compound	symmetry	system	functional	remark	result
HfZrO4	Pc	Y on Hf's site next to Y on Zr's site, polar orthorhombic phase, Hf and Zr in alternate (001) planes, charge -1, spin 1/2, about C1 symmetry, nucleus: Zr with 7 O at 1.98 to 2.26 Å, 3.09 Å from the atom with the most spin	DD-PBE0 on HSE06 geometries	this charge is never the stable one; the isotropic part lacks core polarization	axial ⁹¹Zr hyperfine coupling b (A∥ = a + 2b) -0.27 MHz
fluorine-terminated rutile SnO2(110) at 9.3 F nm⁻²	-	reaction Sn(CF3COO)* + 3 F* → Sn vacancy + SnF3(CF3COO)(g) at a top Sn atom (originally bonded to 5 O and 1 F), cell area 1.29 nm²	HSE06-D3(BJ)//r2SCAN+rVV10	not checked against measurements; sensitive to the slab's thickness	desorption energy of the etch product 5.64 eV
short-circuited HfN(111)/wz-Al0.75Y0.25N(0001)/HfN(111) heterostructure with each electrode terminated by its N plane	-	8-cation-plane alloy film, zigzag-chain minority-cation order, HfN (rock salt) strained to match, abrupt contacts, single-domain state, planes indexed from the contact P points away from	r2SCAN+rVV10	not checked against measurements; an electrode reconstructed	density of states at the Fermi level in cation plane 1 0.00082 per eV per cation; density of states at the Fermi level in cation plane 2 2.7e-05 per eV per cation; density of states at the Fermi level in cation plane 3 1.4e-05 per eV per cation; density of states at the Fermi level in cation plane 4 3.1e-06 per eV per cation; density of states at the Fermi level in cation plane 5 6.9e-06 per eV per cation; density of states at the Fermi level in cation plane 6 9.4e-05 per eV per cation
gas-phase formation of Sn(C2H5)(CH3)3 and Zn(C2H5)(CH3) from Sn(CH3)4 and Zn(C2H5)2 via ligand exchange	-	-	PBE0-D3(BJ)//ωB97X-D3(BJ)	not checked against measurements	reaction enthalpy at 298 K -8.1 kJ/mol
m-ZrO2	-	chlorine dopant on an oxygen site paired with a scandium dopant on a zirconium site, charge -1, spin 1/2, on the O site with 3 Zr at a mean 2.09 Å, about C1 symmetry, nucleus: Zr with 7 O at 2.07 to 2.28 Å, 3.14 Å from the atom with the most spin	DD-PBE0 on HSE06 geometries	-	net spin on the atom (in its Voronoi cell) 0.176 electrons
the reactant complex of the gas-phase protolysis AlCl3 + PH3 → Al(PH2)Cl2 + HCl	-	singlet	ωB97X-D3(BJ)	-	Al-Cl distance (bond that the reaction breaks) 2.10 Å; Al-Cl Mayer bond order (bond that the reaction breaks) 1.16; H-P distance (bond that the reaction breaks) 1.41 Å; H-P Mayer bond order (bond that the reaction breaks) 0.95; Al-P distance (bond that the reaction forms) 2.45 Å; Al-P Mayer bond order (bond that the reaction forms) 0.59
bare Rh(111) surface	-	ordered monolayer of the amine C12H27N (R-NH2 → RNH2*, R = dodecyl), molecular coverage 4.02 nm⁻², 1 per periodic cell	optB88-vdW on rev-vdW-DF2 geometries	not checked against measurements	reaction energy per molecule (from the uncoated surface and the gas, negative if favourable) -2.48 eV
wurtzite ZnO with 8.33% Cd on the cation sublattice	-	(0001) film, 0% biaxial strain, one Zn44Cd4O48 SQS	r2SCAN+rVV10	not checked against measurements	longitudinal sound speed along c at open circuit 6.25 km/s
wurtzite GaN	P6_3mc	beryllium dopant on a gallium site paired with a vacancy on the gallium sublattice, spin state with total moment 2 μB for defect charge 0 and 3 μB for defect charge -1	r²SCAN	the same atoms are lower as another defect; may be a broken-symmetry spin state; the spin is unsure; from an extrapolated curve; such barriers missed their lab check, and real ones can be far lower	classical capture barrier from the configuration-coordinate curves (hole capture at charge -1) 0.01 eV
originally adsorbate-free β-Si3N4(10-10) following uptake of 13.6 H atoms nm⁻²	-	cell area 1.32 nm²	HSE06//r2SCAN+rVV10	a rebuilt layer, which a real surface needn't reach	shift of the vacuum level from the unmodified surface (against the potential deep in the slab) -1.77 eV
an O vacancy near the interface of HfO2 on Ge(001)	-	0.4 Å into the amorphous HfO2 from interface 1, the upper (001) face of Ge against HfO2, total charge 0, reaction: the O vacancy + H2 → 2 H on its cations	r2SCAN + transition-state theory with a kT/h prefactor	one path at one site in one model; the bonds that change differ from those named; not checked against measurements	log10 of the zero-point-corrected forward rate per second (at 125 °C) -3.8; log10 of the zero-point-corrected forward rate per second (at 400 °C) 3.3; log10 of the zero-point-corrected reverse rate per second (at 125 °C) -9.5; log10 of the zero-point-corrected reverse rate per second (at 400 °C) -0.1
α-Al2O3(0001) (hydroxylated, 15.3 μ-OH/nm²)	-	ordered monolayer of the aminosilane C15H36N2Si (O-H* + R-SiMe2(NMe2) → O-SiMe2R* + HNMe2, R = 11-aminoundecyl), molecular coverage 3.41 nm⁻², 2 per periodic cell	optB88-vdW on rev-vdW-DF2 geometries	not checked against measurements	reaction energy per molecule (from the uncoated surface and the gas, negative if favourable) -0.64 eV